DFT results

Compound; Symmetry; System; Theory; Remark; Electron affinity χ [eV]
BiNaSSe; Pmn21; (100) surface, thickness t = 6.3 Å; PBE0@PBE; -; 2.82
BiSb3Te6; -; neutral Te vacancy (V_Te) (site 6 of 6) in a sheet, cell size N_atoms = 20; PBE+D3; -; 4.21
Sb2Se2Te; R3m; freestanding sheet, 3L; PBE+D3(BJ); doubtful; 4.22
MoS2Se2W; Cm; freestanding sheet, 2L; HSE06@PBE; doubtful; 3.26
KO3Sb; R-3; (11-20) surface, thickness t = 11.0 Å; PBE; -; 3.96
AlGaPSb; R3m; (11-20) surface, thickness t = 4.1 Å; LDA; -; 3.75
Ag3CsS2; C2/m; (100) surface, thickness t = 14.6 Å; PBEsol; -; 3.56
BrCaPSr; P4/mmm; (110) surface, thickness t = 12.3 Å; revPBE+D3; -; 2.59
ordered InTe0.5Se0.5; -; freestanding sheet; r2SCAN; doubtful; 4.06
CdPbSnTe3; P3m1; (11-20) surface, thickness t = 8.8 Å; AM05; -; 3.97
CdPSbSn; R3m; (11-20) surface, thickness t = 4.4 Å; PBE+D3; -; 4.25
InGa3As3Sb; Cm; (010) surface, 4.2 Å film; PBEsol; -; 3.71
As3BGaIn; P3m1; (11-20) surface, thickness t = 5.9 Å; PBE; -; 4.60
In2NP; P3m1; (11-20) surface, 3.9 Å film; HSE06; -; 3.50
As2BaHgSr; P3m1; (11-20) surface, thickness t = 6.9 Å; PBE; -; 2.90
CoMoSi; F-43m; (110) surface, thickness t = 7.8 Å; RPBE; -; 4.36